Simulation summary

crystal	space group	method	result	measured
SbOCl	C2/m	HSE06+D3	energy of formation -1.20 eV/atom	SbOCl (P21/c): formation enthalpy = -91 kcal/mol (298 K)
Sc2MoC2N	P63/mmc, no. 194	isotropic Eliashberg theory in PBEsol	superconducting temperature by isotropic Eliashberg theory 34.0 K	-